1. zinc-blende BeS (F-43m): HSE06+D3 volume 13.8 Å³ per atom
2. Cd2Pa2O7 (Fd-3m): r2SCAN+rVV10 bulk elastic modulus 111 GPa
3. RhTaO4 (Pnc2): DFT (r2SCAN) formation energy -2.17 eV atom⁻¹
4. InAl3Te6 (P32): r2SCAN+rVV10 volumetric mass density 4.87 g/cm3, E_coh 3.39 eV atom⁻¹
5. GeSb2Br2 (P-3m1), H interstitial defect: r2SCAN+rVV10, against HSE06's band edges donor ionisation energy (E_C − E_D) 0.97 eV, acceptor charge transition level referenced to the VBM 0.01 eV, deepest defect transition level, from the nearer of the VBM and CBM 0.01 eV, formation energy of interstitial H⁺ with the Fermi level at the valence band maximum 1.08 eV
6. ordered TiCuGe0.5Si0.5 (Pmn2_1): DFT (r2SCAN) formation energy -0.52 eV atom⁻¹
7. (3 1 1)-oriented NiZnP surface (F-43m), spin polarisation off: DFT (r2SCAN) γ_surf 0.93 J/m²
8. (0 0 1)-oriented YOs2B2 surface (I4/mmm): RPBE ΔE_N (RPBE) -0.51 eV
9. Li17GdTa18CO35 (Cm): hybrid DFT (HSE06) calculated VBM–CBM gap 2.27 eV
10. SiC (Pbam): DFT (r2SCAN) net magnetization 0.00 μB/atom
11. Pd2PtAl6 (P-3m1), compare: elements: DFT-LDA volume in the local-density approximation 16.62 Å³ per atom, LDA-calculated formation enthalpy ΔH_f at 0 K -0.740 eV atom⁻¹
12. CdZnTeSe (R3m): NEVPT2 Co²⁺ ⁴T_1(F) absorption band energy 0.69 eV, energy of the ⁴T_1(⁴P) absorption band of Co²⁺ 2.26 eV
13. GeWO4 (P213): hybrid DFT (HSE06) volume 19.2 Å³ per atom
14. KCaY(PO4)2 (P6_4): DFT (r2SCAN) elastic shear modulus 52 GPa, Young's modulus 133 GPa
15. Nb2AuC (R-3m): DFT (r2SCAN) bulk elastic modulus 200 GPa
16. BaZr4NbRu2Bi (P4/nmm): DFT (r2SCAN) bulk elastic modulus 55 GPa
17. Nb3Ga2B4 (Immm): DFT (r2SCAN) bulk elastic modulus 209 GPa
18. (1 0 -1)-oriented TlBi11O6F24 surface (P1): r2SCAN+rVV10 γ_surf 0.51 J/m²
19. (0 1 0)-oriented Ca3Lu2Ge5 surface (Pbcm): DFT (r2SCAN) γ_surf 0.74 J/m²
20. HfTi3Ge7TcF32 (Cm): r2SCAN+rVV10 formation energy -2.85 eV atom⁻¹
21. Sc4AlN2Cl (P6_3/mmc): DFT (r2SCAN) elastic shear modulus 77 GPa, Young's modulus 185 GPa
22. Mg2Ta2Mo3Si2N10 (C2/m): DFT (r2SCAN) (remark: the magnetic order is undecided) net magnetization 0.10 μB/atom
23. K2Mg3Mo6O16 (P-3m1): DFT (r2SCAN) net magnetization 0.00 μB/atom
24. (1 1 0)-oriented MgBAsO5 surface (P2_1/c): DFT (r2SCAN) γ_surf 0.93 J/m²